Computed values

We ran r²SCAN+rVV10//rev-vdW-DF2 on the reaction (CH3)2NNH2* → N(CH3)2* + NH2* on Ru(0001) precovered with 1.9 (EtCp) per nm² (slab area 1.59 × 10⁻¹⁴ cm² per cell) (remark: the same calculation in rev-vdW-DF2 missed its lab check on clean surfaces' barriers) and found that its activation barrier from the adsorbed reactant is 0.32 eV.

We ran RPBE//rev-vdW-DF2 on CHCCHCCF2* → CCCHCCF2* + H* on the Al-terminated θ-CuAl2(001) surface and found that its activation barrier from the adsorbed reactant is 1.84 eV and its energy of the transition state relative to the gas-phase reactant is -1.09 eV.

When the elementary step *SiOC(CH3)(CHC(CH3)(O)) → *acac + *Si over Rh(211) (acac: acetylacetonate) is calculated with rev-vdW-DF2 (remark: this method missed its lab check), the activation barrier from the adsorbed reactant is 0.94 eV.

We ran RPBE//rev-vdW-DF2 on Mo(NH3)Br2* dissociation to MoBr2* + NH3* on β-Mo2N(001) (Mo/N termination) and found that its activation barrier from the adsorbed reactant is 0.96 eV.

When CH3NHCCH2(a) → CH2CNHCH2(a) + H(a) on CoSi(100)-Co/Si is calculated with optB88-vdW//rev-vdW-DF2 (remark: the same calculation in rev-vdW-DF2 missed its lab check), the activation barrier from the adsorbed reactant is 1.04 eV.

We ran r²SCAN+rVV10//rev-vdW-DF2 on the reaction Ni(CH2CHCH2)(Cp)* → Ni(Cp)* + CH2CHCH2* on Al/Ni-terminated NiAl(110) (remark: the same calculation in rev-vdW-DF2 missed its lab check; DFT didn't follow the whole path) and found that its activation barrier from the adsorbed reactant is 1.18 eV and its energy of the transition state relative to the gas-phase reactant is 0.51 eV.

We ran optB88-vdW//rev-vdW-DF2 on the reaction OH* → H* + O* on N-terminated ε-TaN(10-11) (remark: the same calculation in rev-vdW-DF2 missed its lab check) and found that its activation barrier from the adsorbed reactant is 0.69 eV.

We ran RPBE//rev-vdW-DF2 on MoCl2* dissociation to MoCl* + Cl* on Cl/Mo(110) with an initial coverage of 7.1 Cl atoms/nm² (slab area 1.12 × 10⁻¹⁴ cm² per cell) (remark: the layer rearranges into a higher form than its reference, and a lower one may exist; the saddle has no imaginary mode on a rigid slab) and found that its activation barrier from the adsorbed reactant is 0.56 eV and its reverse activation barrier from the separately adsorbed products is 0.55 eV.

We ran rev-vdW-DF2 on SiCH3* → CH3* + Si* on the (110) face of Mo3Si terminated by Si (remark: this method missed its lab check) and found that its activation barrier from the adsorbed reactant is 1.04 eV.

When cleavage of hydrogen from surface-bound CH3CH(CH2)CH3, with CH3C(CH2)CH3 and H both staying adsorbed, on RuAl(100) terminated by aluminum is calculated with RPBE//rev-vdW-DF2, the activation barrier from the adsorbed reactant is 0.98 eV.

When the reaction Ir(MeCp)(chd)* → Ir(chd)* + (MeCp)* on Ir(111) precovered with 3.7 NH per nm² (1.61 nm² cell, chd: 1,3-cyclohexadiene) is calculated with rev-vdW-DF2 (remark: this method missed its lab check on clean surfaces' barriers; the search may have missed a lower arrangement of the layer; DFT didn't follow the whole path), the activation barrier from the adsorbed reactant is 1.05 eV.

We ran RPBE//rev-vdW-DF2 on decomposition of adsorbed SiF2CH3 to adsorbed CH3 and adsorbed SiF2 on Ni/Si-terminated NiSi(111) (remark: a stray imaginary mode, so a lower structure may lie near) and found that its activation barrier from the adsorbed reactant is 1.07 eV.

When the decomposition of surface-bound AlHCl2 to surface-bound AlHCl and chlorine adatom on Ni(111) is calculated with optB88-vdW//rev-vdW-DF2 (remark: the same calculation in rev-vdW-DF2 missed its lab check; DFT didn't follow the whole path), the activation barrier from the adsorbed reactant is 0.03 eV and the energy of the transition state relative to the gas-phase reactant is -1.70 eV.

We ran optB88-vdW//rev-vdW-DF2 on the reaction Ti(N(CH3)2)2N* → Ti(N(CH3)2)2* + N* on N/Ti-terminated TiN(100) (remark: the same calculation in rev-vdW-DF2 missed its lab check; the program warned about an electronic state) and found that its activation barrier from the adsorbed reactant is 3.19 eV.

When the reaction Ir(acac)(CO)* → Ir(acac)* + CO* on Al/Ir-terminated IrAl(110) (acac: acetylacetonate) is calculated with rev-vdW-DF2 (remark: this method missed its lab check; the barrier may be far too high, as the path may not begin at the reactant's lowest pose), the activation barrier from the adsorbed reactant is 0.75 eV.

We ran optB88-vdW//rev-vdW-DF2 on the reaction Ti(CH3)(Cp)* → Ti(CH3)* + (Cp)* on Si-terminated C54-TiSi2(111) (remark: the same calculation in rev-vdW-DF2 missed its lab check) and found that its activation barrier from the adsorbed reactant is 1.37 eV.